Calculated properties

Formula & Symmetry & Case & Theory & Remark & Formation energy per atom [eV atom⁻¹] \\
\hline
Hf2ZrSnS8 & C2/m & sheet, 1 layer & DFT (LDA) & doubtful: it includes the strain energy of another functional's geometry & -1.4 \\
tetragonal Bi₂PdLa & P4/nmm, no. 129 & - & PET-OMat-S (machine-learned potential) & - & -0.7 \\
Ca2LaInSe4 & P2/m & - & rVV10 & doubtful: it includes the strain energy of another functional's geometry & -1.7 \\
orthorhombic Al₃Mn₃Si₂Ge & Fmm2, no. 42 & - & TM & doubtful: the cell isn't fully relaxed & -0.4 \\
cubic AgAuTiMg & F4̄3m, no. 216 & - & MACE-MPA-0 (machine-learned potential) & - & -0.3 \\
trigonal Ag₇Pd₂ & P3̄1m, no. 162 & - & MS1 & doubtful: it includes the strain energy of another functional's geometry & 0.0 \\
BaCuPS4 & I-4 & - & AM05 & doubtful: it includes the strain energy of another functional's geometry & -0.8 \\
tetragonal AlIr₂HfSr & I4̄m2, no. 119 & - & SevenNet-0 (machine-learned potential) & - & -0.7 \\
orthorhombic PbSnGaIn₉ & Pmm2, no. 25 & - & PET-OMAD-S (machine-learned potential) & doubtful: it relaxed to a cell whose proportions differ from the given one's by over 8% & 0.0 \\
RhSbSe4 & C2/m & - & N12 & doubtful: it includes the strain energy of another functional's geometry & -0.3 \\
hexagonal OsHfAs & P6̄2m, no. 189 & - & DFT-HSE06 & doubtful: it includes the strain energy of another functional's geometry & -0.7 \\
monoclinic ordered Ge₀.₅Si₀.₅O₂ & P2₁/c, no. 14 & - & DFT-PBEsol & - & -2.2 \\
monoclinic Au₄Pd₄RuBa₃ & P2, no. 3 & - & r2SCAN+rVV10 & - & -0.4 \\
InGa3Al2N4P2 & C2 & - & DFT-r2SCAN & - & -0.5 \\
orthorhombic ZnSn₂O₃ & Pmn2₁, no. 31 & 2D slab, thickness 1 layer & rVV10 & - & -1.3 \\
MoRu6 & C2/m & - & optB86b-vdW & doubtful: it includes the strain energy of another functional's geometry & 0.1 \\